Computed values

compound & space group & case & functional & remark & result \\
\hline
HgPbTe2 & R-3m, no. 166 & under 1 GPa & GGA-PBE & - & computed band-gap energy 0.00 eV \\
KTiPBr2 & P-6m2 & - & GGA-PBEsol & without LO-TO splitting & maximum zone-center phonon frequency (no LO-TO splitting) 330 cm-1 \\